Calculations on AlIn4P4Sb (space group #160) with r2SCAN yield a direction-averaged hole mass m_h (harmonic mean) of 0.226 m0.
Calculations on In3P2As (space group #21) with r2SCAN+SOC yield a direction-averaged hole mass m_h (harmonic mean) of 0.114 m0.
Calculations on Ga2AsPS6Se2 (space group #1) with MGGAC yield a direction-averaged hole mass m_h (harmonic mean) of 0.971 m0.
With PBEsol, we obtain for TaScCa2O6 (space group #225) (remark: doubtful) a direction-averaged hole mass m_h (harmonic mean) of 1.250 m0.
Calculations on SbScSe2Te (space group Cm) with r2SCAN+D3(BJ) yield a direction-averaged hole mass m_h (harmonic mean) of 0.411 m0.
With r2SCAN, we obtain for In2ScYN4 (space group #139) a direction-averaged hole mass m_h (harmonic mean) of 0.600 m0.
With SCAN+rVV10, we obtain for ZnCd4SSe4 (space group #160) a direction-averaged hole mass m_h (harmonic mean) of 0.262 m0.
With MN15-L, we obtain for CdRbK3As2 (space group #160) a direction-averaged hole mass m_h (harmonic mean) of 1.855 m0.
Calculations on ordered Sc2Te2.5Se0.5 (space group #5) with AM05 yield a direction-averaged hole mass m_h (harmonic mean) of 0.154 m0 and a mixing enthalpy with respect to R-3c Sc2Se3 and R-3c Sc2Te3 of 12.32 meV per atom.
With TASK, we obtain for BaCdAsH (space group P4/nmm) a direction-averaged hole mass m_h (harmonic mean) of 0.396 m0.
Calculations on AgY2RbS4 (space group #187) with PBEsol+SOC yield a direction-averaged hole mass m_h (harmonic mean) of 1.474 m0.
Calculations on LiIrS2 (space group P63/mmc) with v2-sregTM yield a direction-averaged hole mass m_h (harmonic mean) of 1.226 m0.
With r2SCAN+D4, we obtain for In2Cd3ZnP2N8 (space group #1) a direction-averaged hole mass m_h (harmonic mean) of 1.076 m0.
With r2SCAN+rVV10, we obtain for In4Te2SeS (space group #160) a direction-averaged hole mass m_h (harmonic mean) of 0.174 m0.
With PBEsol, we obtain for Rh2Zr2AsP (space group #115) a direction-averaged hole mass m_h (harmonic mean) of 0.376 m0, a Hill shear modulus of 62.75 GPa, a modulus of elasticity (Hill average) of 167.5 GPa, a C11 of 259.9 GPa and a C12 of 110.2 GPa.
Calculations on TiAgNaRb2S4 (space group #21) with HLE17 yield a direction-averaged hole mass m_h (harmonic mean) of 1.422 m0.